Calculated properties

Within ωB97X-D3(BJ), the activated complex in the gas-phase protolytic reaction between Ni(CH2CHCH2)2 and CH3SH that yields Ni(CH2CHCH2)(CH3S) and CH3CHCH2 (reaction path with spin multiplicity 1) is found to have a magnitude of the imaginary frequency of 1087 cm-1 and a total Hirshfeld charge on the first reactant's atoms of -0.05 e.
Within rev-vdW-DF2, the reaction cyclo[C(CH3)(NCH3)N(CH3)SiH]* → SiHN(C(CH3)(NCH3))(CH3)* on Ni/Si-terminated NiSi(010) (axes b < a < c) (remark: not checked against measurements) is found to have a reaction energy (each species adsorbed separately) of -0.63 eV.
Within r2SCAN+rVV10//rev-vdW-DF2, the reaction Si2Cl6* → 2 SiCl3* on Co/Si-terminated CoSi2(110) (remark: the same calculation in rev-vdW-DF2 missed its lab check; DFT didn't follow the whole path) is found to have an activation barrier from the adsorbed reactant of 0.44 eV and an energy of the transition state relative to the gas-phase reactant of -0.24 eV.
La-doped antipolar orthorhombic Pbca ZrO2 with 12.5% La on the cation sites and 3.12% charge-compensating O vacancies on the O sites (Zr28La4O62 SQS supercell, one configuration, matched to the polar phase's (111) plane at 0% biaxial strain, own lowest-energy orientation) was studied in HSE06 on r2SCAN+rVV10 geometries (remark: not checked against measurements; the polar phase is strongly distorted), where its highest filled level relative to the polar Pca21 film's (aligned at the anions) equals -0.02 eV and its lowest empty level relative to the polar Pca21 film's (aligned at the anions) equals -0.03 eV.
A Zn atom (bonded to 4 O at 1.90 to 2.07 Å) in amorphous In-Zn oxide (In:Zn = 1:2) (defect-free, quenched sample 5) was studied in HSE06 on r2SCAN geometries (remark: such values missed their lab check; a learned potential made the glass), where its quadrupole coupling C_Q of ⁶⁷Zn equals 22.9 MHz.
Within r2SCAN, a Zn atom (bonded to 4 O; 3.71 Å from the defect) at an O vacancy (charge 0; the missing O was bonded to 2 Ga and 1 Zn; nearest metals Ga at 1.7 Å, Zn at 1.9 Å, Ga at 2.9 Å, Ga at 3.0 Å and Ga at 3.6 Å) in amorphous gallium zinc oxide with an atomic Ga:Zn ratio of 1:1 (remark: such values missed their lab check; a learned potential made the glass; includes a lasting rearrangement of the glass) is found to have a quadrupole coupling C_Q of ⁶⁷Zn of 20.8 MHz and a field-gradient asymmetry η of 0.65.
A B atom (in B2H6; bonded to 3 H, and to O of the surface) of reacted B2H6 (rearranged) on hydroxylated wurtzite ZnO(0001), with 5.6 bridging OH per nm² (coverage 0.92 per nm²) was studied in HSE06 ΔSCF on r2SCAN+rVV10 geometries (remark: not checked against measurements; the slab has an unscreened polarization field; other products may be lower), where its core-level B 1s binding-energy shift (relative to B bonded to 4 H and B in gaseous B2H6) equals -3.14 eV.
The reaction O-H* + O-P(NMe2)2* → (O)2P(NMe2)* + HNMe2 (later ligand exchange; following O-H* + P(NMe2)3 → O-P(NMe2)2* + HNMe2; the grafted P is bonded to one O of the surface) on OH-functionalized amorphous SiO2 (4.1 groups/nm²) (lateral cell size 1.45 nm²) was studied in r2SCAN+rVV10 (remark: this method missed its lab check on barriers; a lower path may exist; one patch of a glass that a learned potential made), where its activation barrier equals 1.19 eV and its reverse barrier (from the adsorbed products) equals 1.60 eV.
Within r2SCAN+rVV10//rev-vdW-DF2, the reaction Ir(cod)(Cp)* → Ir(Cp)* + cod* on Ir(211) precovered with 7.7 NH per nm² (1.82 nm² cell, cod: 1,5-cyclooctadiene) (remark: the same calculation in rev-vdW-DF2 missed its lab check on clean surfaces' barriers; the clean surface was searched harder than the layer; DFT didn't follow the whole path; the clean surface's value is doubtful; it binds differently on the clean surface) is found to have an energy of the transition state less that on the clean surface, both relative to the gas of 0.81 eV.
Within PBEsol on HSE06 geometries, an Al–N defect pair (Al_Ge–N_O) in rutile germania (space group P42/mnm, no. 136) (charge +1, spin 1/2, about C1 symmetry, nucleus: Ge with 6 O at 1.82 to 2.03 Å, 2.78 Å from the atom with the most spin) (remark: this charge is never the stable one) is found to have a quadrupole coupling eQVzz/h of ⁷³Ge of 19.6 MHz and a net spin on the atom (in its Voronoi cell) of 0.010 electrons.
Within PBEsol on r2SCAN+rVV10 geometries, a 9-cation-layer (11-20) free-standing slab of La2O3 in the hexagonal P-3m1 phase (indices defined for lattice constants 3.9, 3.9, 6.1 Å, nothing adsorbed) (remark: not checked against measurements) is found to have a surface energy (mean of both faces) of 1.07 J/m², an energy relative to the bulk hexagonal (P-3m1) phase of 307.7 meV per cation and a magnitude of the difference between its faces' vacuum levels of 0.00 eV.
rutile GeO2 (P42/mnm) with Mo at 2.08% of the Ge positions and a dopant density of 7.5 × 10²⁰ /cm³ (periodic charge-neutral doping, pristine r2SCAN lattice constants, SOC not included) was studied in r2SCAN (remark: not checked against measurements), where its calculated mean energy of the second-lowest majority-spin impurity band in the gap (above the valence band edge) equals 2.00 eV, its calculated bottom of the second-lowest majority-spin impurity band in the gap (above the valence band edge) equals 1.99 eV, its calculated top of the second-lowest majority-spin impurity band in the gap (above the valence band edge) equals 2.00 eV, its filling of the second-lowest majority-spin impurity band in the gap equals 100 %, its share on Mo of the second-lowest majority-spin impurity band in the gap equals 70 % and its share on Mo's neighbors of the second-lowest majority-spin impurity band in the gap equals 21 %.
A C atom (bonded to 3 F and C; one of 2 alike) of intact adsorbed hexafluoroacetylacetone (enol) on 0.25 ML O(hcp)/Ru(0001)-(2×2) (adsorbed at an areal density of 0.99/nm²) was studied in PBEsol ΔSCF on r2SCAN+rVV10 geometries (remark: not checked against measurements), where its core-level C 1s binding-energy shift (relative to C bonded to 3 F and C in gaseous Hhfac, a mean over 2 such atoms, after adding the adsorbate-free surface's work function) equals -2.36 eV.
Within PBEsol, O diffusion in bulk bcc Nb (remark: the same calculation in r2SCAN missed its lab check) is found to have an energy of the substitutional O above the most stable state of O there of 1.99 eV and an energy of the interstitial O above the most stable state of O there of 0.00 eV.
Within r2SCAN-D4//ωB97X-D3(BJ), gaseous Mo(CO)5(NMe3) (name: pentacarbonyl(trimethylamine)molybdenum) (remark: not checked against measurements) is found to have a vertical ionization energy of 7.79 eV, an adiabatic ionization energy of 7.61 eV, a vertical electron affinity of 0.49 eV, an adiabatic electron affinity (the anion is in loosely held pieces) of 1.00 eV and an anion vertical detachment energy (the anion is in loosely held pieces) of 2.13 eV.
Within PBEsol, Zn/Mo co-substituted Pca2₁ ZrO2 (Zn on 6.25% of cation sites, Mo on 6.25% of cation sites) (fully relaxed (zero stress), one Zr28Zn2Mo2O64 SQS realization, single ferroelectric domain, Voigt axes 1 ∥ long lattice vector and 3 ∥ P counted from fluorite) (remark: not checked against measurements) is found to have an elastic constant C44 of 72 GPa, an elastic constant C55 of 69 GPa and an elastic constant C66 of 94 GPa.
Within r2SCAN, N on S's site next to P on S's site in 2H-MoS2 (space group P63/mmc) (2H polytype, at the measured lattice, charge 0, C3v symmetry, local vibrational mode: the 2nd highest of 2) (remark: the structure may be metastable in r2SCAN) is found to have a harmonic wavenumber of 530 cm-1 and a harmonic wavenumber (¹⁵N in place of ¹⁴N at the defect's N) of 518 cm-1.
A Ga atom (with a share of the trapped electrons; neighbours O at 1.88, 1.91 and 1.98 Å; nearest metal In at 2.63 Å; 1.59 Å from the defect) at an O vacancy holding one H (charge -1; as H on metal; the missing O was bonded to 2 In, 1 Ga and 1 Zn; nearest metals Ga at 1.6 Å, In at 2.1 Å, In at 2.2 Å, Zn at 2.9 Å and Zn at 3.0 Å) in amorphous multicomponent oxide with In, Ga and Zn cations in a mole ratio of 3:2:1 was studied in LAK on r2SCAN geometries (remark: such values missed their lab check; a learned potential made the glass; it may ionize in a larger cell; metals trap two of the electrons, and in HSE06 such forms are almost never as stable as charge +1), where its quadrupole coupling C_Q of ⁷¹Ga equals 20.3 MHz and its field-gradient asymmetry η equals 0.84.
In-doped wurtzite Zn0.67Mg0.33O with In on 4.17% of cation sites and charge-compensating vacancies on 2.08% of cation sites (fully relaxed, one Zn29Mg16In2O48 SQS, lowest unconstrained polarization switching pathway found for 48 f.u.) was studied in r2SCAN (remark: not checked against measurements), where its switching barrier equals 31.7 meV per formula unit.
Within rev-vdW-DF2, the band of the Si-O stretch of OH bonded to Si (the higher in wavenumber of 2 such; one mode per cell) at the reacting site before the step O-H* + HfCl4 → O-HfCl3* + HCl on fully OH-passivated Si(111) (one group on each first-layer atom) (A_cell = 1.2 nm²) (remark: an idealized termination) is found to have a harmonic wavenumber of 816 cm-1.
Within HSE06, a Hf–vacancy defect pair (Hf_Si–V_N) in β-silicon nitride (space group P63/m, no. 176) (charge -2, spin 1/2, on the N site with 3 Si at a mean 1.74 Å, about Cs symmetry, nucleus: Si with 4 N at 1.68 to 1.75 Å, 3.29 Å from the atom with the most spin) (remark: the isotropic part lacks core polarization) is found to have a principal ²⁹Si hyperfine value (smallest in size) of -37.8 MHz, a principal ²⁹Si hyperfine value (middle in size) of -38.1 MHz and a principal ²⁹Si hyperfine value (largest in size) of -43.3 MHz.
A vacancy–H defect pair (V_N–H_i) in c-boron nitride (charge +1, spin 1/2, about C3v symmetry, nucleus: B with 3 N at 1.49 to 1.51 Å, 1.98 Å from the atom with the most spin, mean of 3 alike) was studied in HSE06, where its quadrupole coupling eQVzz/h of ¹¹B equals 2.87 MHz, its field-gradient asymmetry η equals 0.08, its net spin on the atom (in its Voronoi cell) equals 0.155 electrons, its net s spin on the atom (in its PAW sphere) equals 0.012 electrons and its net p spin on the atom (in its PAW sphere) equals 0.085 electrons.
the formation of SiIN(C(CH3)(NCH(CH3)2))(CH(CH3)2)* and I* from SiI2N(C(CH3)(NCH(CH3)2))(CH(CH3)2)* on the CoSi(100) surface terminated by Co and Si atoms was studied in harmonic transition-state theory on r2SCAN+rVV10//rev-vdW-DF2 (remark: the same calculation in rev-vdW-DF2 missed its lab check on barriers; close to its periodic image, so may depend on the cell's size; the slab's lower magnetic state isn't used), where its log10 of the forward rate constant in s⁻¹ (200 °C) equals 10.7, its log10 of the forward rate constant in s⁻¹ (300 °C) equals 11.1, its log10 of the forward rate constant in s⁻¹ (400 °C) equals 11.3 and its log10 of the backward rate constant in s⁻¹ (300 °C, per site at unit coverages) equals 3.9.
A Zn atom (bonded to 4 O; 2.85 Å from the defect) at interstitial H (charge -1; as H on metal; nearest metals Zn at 1.6 Å, Zn at 1.7 Å, Ga at 2.5 Å, Zn at 2.9 Å and Zn at 2.9 Å) in amorphous gallium zinc oxide with an atomic Ga:Zn ratio of 1:2 was studied in r2SCAN (remark: such values missed their lab check; a learned potential made the glass; usually not the lowest form at this charge; includes a lasting rearrangement of the glass), where its quadrupole coupling C_Q of ⁶⁷Zn equals 24.3 MHz and its field-gradient asymmetry η equals 0.35.
An Al–F defect pair (Al_Ga–F_N) in gallium nitride (GaN) (charge +1, spin 1/2, about Cs symmetry, nucleus: N with 4 Ga at 1.94 to 1.95 Å, 1.94 Å from the atom with the most spin, mean of 2 alike) was studied in r2SCAN on HSE06 geometries (remark: this charge is never the stable one; in a test radical the isotropic part was over 25% off the all-electron value), where its isotropic ¹⁴N hyperfine coupling a equals 20.5 MHz and its axial ¹⁴N hyperfine coupling b (A∥ = a + 2b) equals 2.38 MHz.
Within a mean-field microkinetic model on optB88-vdW//rev-vdW-DF2 (worse than guessing on published processes), thermal ALD of Mo5Si3 on Si-terminated Mo5Si3(110) using Mo(N(CH3)2)4 followed by SiHCl3 and then H2 (doses: 10 Pa for 2 s then 100 Pa for 10 s then 100 Pa for 10 s, with 5 s purges) (remark: this model missed its lab check; growth from the precursor alone may be false; the model has no sink for the precursor's carbon, so any that stays limits growth; some by-products' volatility is assumed; no growth of Mo5Si3, with solid C favoured; that may be false, as this functional puts deposition too far uphill; not yet steady) is found to have a net Mo growth per cycle (200 °C) of 0.14 atoms/nm² and a net Si growth per cycle (200 °C) of 0.00 atoms/nm².
Within HSE06 on r2SCAN geometries, interstitial Li at the B core of the 90° Shockley partial in BAs (space group F-43m) (Burgers vector 1/6⟨112⟩, line along ⟨110⟩, glide plane (111), core structure: glide set, with the double-period reconstruction, one defect per 13.5 Å of line) (remark: not checked against measurements) is found to have a most stable charge state (at the core, Fermi level at mid-gap) of 1 e and a most stable charge state (in the bulk, Fermi level at mid-gap) of 1 e.
Within r2SCAN on r2SCAN+rVV10 geometries, the reaction Si-O + H2 → Si-H + H-O of one molecule with one Si-O bond in amorphous MgSiO3 (mean over 3 typical bonds) (remark: the same calculation in r2SCAN+rVV10 missed its lab check on reaction energies; a learned potential made the glass; the search is unsure in glasses with a metal) is found to have a reaction energy (from the free gas and the empty glass, negative if favourable) of 1.84 eV.
zinc blende Al0.67Sc0.33N with Zn on 8.33% of the cation sites and Ti on 8.33% of the cation sites (stress-free, one quasi-random Al24Sc16Ti4Zn4N48 cell) was studied in r2SCAN (remark: not checked against measurements), where its energy relative to the wurtzite phase equals 101.4 meV per formula unit.
Within optB88-vdW//rev-vdW-DF2, CHC* on Al/Ru-terminated RuAl(110) (remark: the same calculation in rev-vdW-DF2 missed its lab check) is found to have a formation energy (against CH4(g) and H2(g)) of 2.33 eV.
Within r2SCAN, a Nb-on-Zr substitution (Nb_Zr) in monoclinic zirconium dioxide (space group P21/c, no. 14) (total magnetization (μB): 0 for q = +1, 1 for q = 0) (remark: such values missed their lab check) is found to have a relaxation energy (charge +1, from the geometry of charge 0) of 0.80 eV, a Huang Rhys factor (charge +1, from the geometry of charge 0) of 12, an effective phonon energy (charge +1, along the +1/0 configuration coordinate) of 57 meV, a relaxation energy (charge 0, from the geometry of charge +1) of 0.75 eV, a Huang Rhys factor (charge 0, from the geometry of charge +1) of 12 and an effective phonon energy (charge 0, along the +1/0 configuration coordinate) of 54 meV.
An O atom (bonded to 2 Ga and 1 Zn; 3.51 Å from the defect) at an O vacancy (charge +2; the missing O was bonded to 2 Ga and 1 Zn; nearest metals Ga at 1.8 Å, Zn at 2.4 Å, Ga at 2.5 Å, Ga at 3.2 Å and Ga at 3.5 Å) in amorphous gallium zinc oxide with an atomic Ga:Zn ratio of 5:1 was studied in r2SCAN (remark: such values missed their lab check; a learned potential made the glass), where its quadrupole coupling C_Q of ¹⁷O equals -5.76 MHz and its field-gradient asymmetry η equals 0.10.